Simulation summary

Q: What does transition-state theory on rev-vdW-DF2//r²SCAN+rVV10 give for the reaction Si2H6(g) → Si2H5* + H* (dissociative adsorption) at the two atoms of one dimer (bare Ge and bare Ge) on clean Si0.5Ge0.5(001)-2×1, strained to the lattice of Si (−2.0%) (2.36 nm² cell) (remark: r2SCAN+rVV10 missed its lab check on barriers; one random arrangement of the alloy)?
A: The log10 of the rate coefficient in s⁻¹ for crossing the barrier out of the adsorbed state at 800 °C is 8.8 and the log10 of the rate coefficient in s⁻¹ for crossing the barrier out of the adsorbed state at 1000 °C is 9.3.

Q: What does transition-state theory on HSE06-D3(BJ)//r²SCAN+rVV10 give for the reaction SiH2Cl2(g) → SiH2Cl* + Cl* (dissociative adsorption; the two halves go to the two atoms of one dimer) at whichever two nearby dimer atoms give the lowest path (bare Si and bare Si) on clean Si(001)-2x1 with its in-plane lattice constant changed by −1.5% (2.29 nm² cell) (remark: r2SCAN+rVV10 missed its lab check on barriers)?
A: The log10 of the rate coefficient in s⁻¹ for crossing the barrier out of the adsorbed state at 800 °C is 11.5 and the log10 of the rate coefficient in s⁻¹ for crossing the barrier out of the adsorbed state at 1000 °C is 11.6.

Task: estimate the transition-state theory on rev-vdW-DF2//r²SCAN+rVV10 result for the etch step (*O)3SiF + H2O(g) + H2O(g) → (*O)2SiF(OH) + *OH + H2O(g) (H2O breaking the Si-O back bond, with a second H2O as the proton's relay) on α-cristobalite SiO2(101) with 4.9 single silanols per nm² (1.63 nm² cell) (remark: r2SCAN+rVV10 missed its lab check on barriers; the products lie above the transition state).
Answer: common logarithm of the rate coefficient in s⁻¹ for crossing the barrier from the adsorbed state at 25 °C -10.4, common logarithm of the rate coefficient in s⁻¹ for crossing the barrier from the adsorbed state at 250 °C -1.4 and common logarithm of the rate coefficient in s⁻¹ for crossing the barrier from the adsorbed state at 600 °C 3.4